Computed values

With r2SCAN, we obtain for cubic V4SnSe8 (F-43m) a crystal density of 5.40 g/cc.

Calculations on tetragonal Mg2ScY (P4/mmm) with r2SCAN yield a volume per atom of 25.5 Å³ per atom.

Calculations on monoclinic C8H14ClNO (P21) with r2SCAN+rVV10 yield a rate of change of the band gap with pressure of -68.9 meV/GPa, a calculated dE_g/d ln V of 0.95 eV, a calculated volume deformation potential of the minimum direct band gap of 0.89 eV and a hydrostatic bulk modulus of 13.7 GPa.

With r2SCAN, we obtain for trigonal Fe8Mo3Sc (P3m1) a volume per atom of 13.3 Å³ per atom.

Calculations on monoclinic Zn5Ag7 (C2/m) with r2SCAN yield a resistivity–mean free path product along the worst axis of 12.6 ×10⁻¹⁶ Ω m².

With r2SCAN, we obtain for orthorhombic Ta3CP (Cmcm) a resistivity–mean free path product along the worst axis of 16.6 ×10⁻¹⁶ Ω m².

Calculations on monoclinic RuPdCl6 (C2/m) with r2SCAN+rVV10 yield a Weiss temperature θW of -40 K.

Calculations on PdBr3 (C2/c) with r2SCAN+rVV10 yield a mh* along [10−1] of 2.5 m_0, a b-axis hole mass mh,b of 3.5 m_0 and a valence-band hole effective mass at an angle of 24° to the reciprocal axis a* of 6.0 m_0.

With r2SCAN, we obtain for monoclinic SnAuPd6 (C2/m) a Sn 5p orbital occupancy per atom of 2.4 and a centre of gravity of the occupied Sn 5p states with respect to the Fermi energy of -4.11 eV.

With r2SCAN, we obtain for monoclinic Nb6C5O (C2/m) a Nb 4d orbital occupancy per atom of 3.5, a centre of gravity of the occupied Nb 4d states with respect to the Fermi energy of -4.10 eV, a C 2p orbital occupancy per atom of 3.2, a centre of gravity of the occupied C 2p states with respect to the Fermi energy of -4.68 eV, an O 2p orbital occupancy per atom of 5.0 and a centre of gravity of the occupied O 2p states with respect to the Fermi energy of -5.98 eV.

With r2SCAN, we obtain for Ti2AlB2 (P4/mbm) a Ti 3d orbital occupancy per atom of 2.9, a centre of gravity of the occupied Ti 3d states with respect to the Fermi energy of -2.54 eV, an Al 3p orbital occupancy per atom of 2.1, a centre of gravity of the occupied Al 3p states with respect to the Fermi energy of -4.37 eV, a B 2p orbital occupancy per atom of 2.7 and a centre of gravity of the occupied B 2p states with respect to the Fermi energy of -3.84 eV.

Calculations on Rb2Pa(BO3)2 (R-3m) with r2SCAN yield an absolute value of the nuclear quadrupole coupling constant of boron of 2.60 MHz, a maximum boron nuclear quadrupole resonance (NQR) frequency of 1.30 MHz, an EFG tensor eigenvalue Vzz for O of -5.84 ×10²¹ V/m², a η of the EFG at O of 0.78, an absolute value of the nuclear quadrupole coupling constant of oxygen of 3.62 MHz and a maximum oxygen nuclear quadrupole resonance (NQR) frequency of 0.992 MHz.